Within HSE06 ΔSCF on r²SCAN+rVV10 geometries, an O atom (in C3H8AlO2; bonded to C and Al, and to Hf of the surface) of the adsorbed product of the step O-AlMe(OiPr)* + H2O → O-Al(OH)(OiPr)* + CH4 (earlier: AlMe2(OiPr) monomer binds at O-H and loses Me as CH4) on hydroxylated (-111) surface of monoclinic HfO2 with 2.3 terminal and 2.3 bridging OH groups per nm² (0.76 nm⁻² coverage) (remark: its lab check passed, but had no case like this; the product may have lower forms) is found to have a binding energy E_b of the oxygen 1s level with respect to the vacuum level of the surface without adsorbates (calibrated to one measured line) of 536.76 eV and a XPS chemical shift of O 1s from the substrate component of 1.56 eV. A surface O atom (bonded to H and Si, and to Hf of the adsorbate; donating an H bond to O; 2.7 Å below the adsorbate-free surface's top heavy atom; one of 2 alike) beside intact adsorbed HfI4 on amorphous SiO2 with 2.1 OSiMe3 and 2.1 OH per nm² (coverage 0.69 per nm²) was studied in PBEsol ΔSCF on r²SCAN+rVV10 geometries (remark: its lab check passed, but had no case like this; one small patch, and a learned potential made the glass; the surface is metastable, as it has a lower form), where its binding energy E_b of the oxygen 1s level with respect to the vacuum level of the surface without adsorbates (calibrated to one measured line) equals 537.94 eV and its XPS chemical shift of O 1s from the substrate component equals 0.40 eV. An O atom (in CH3AlClO3; bonded to O and C; accepting an H bond from O) of the adsorbed product of the step O-AlMeCl* + O3 → O-AlCl(CH2-OOOH)* (earlier: AlMe2Cl monomer binds at O-H and loses Me as CH4) on hydroxylated α-Al2O3(0001) (15.3 bridging OH/nm²) (0.73 nm⁻² coverage) was studied in HSE06 ΔSCF on r²SCAN+rVV10 geometries (remark: its lab check passed, but had no case like this; the product may have lower forms), where its binding energy E_b of the oxygen 1s level with respect to the vacuum level of the surface without adsorbates (calibrated to one measured line) equals 537.60 eV and its XPS chemical shift of O 1s from the substrate component equals 3.45 eV.